First-principles data

crystal; system; functional; R(Ge-Cl) in the transition-state geometry, new bond [Å]; R(Si-H) in the transition-state geometry, new bond [Å]; TS bond length of the Ge–H bond that is cleaved [Å]; TS bond length of the Si–Cl bond that is cleaved [Å]; lower bound on the magnitude of the imaginary frequency at the transition state [1/cm]
Ge(100) (2×1) surface with two H per dimer, one on each dimer atom; reaction Ge-H* + SiH2Cl2 → Ge-Cl* + SiH3Cl (ligand's swap with surface hydrogen), 1.28 nm² slab cell; r2SCAN+rVV10; 2.73; 1.54; 1.87; 2.48; 132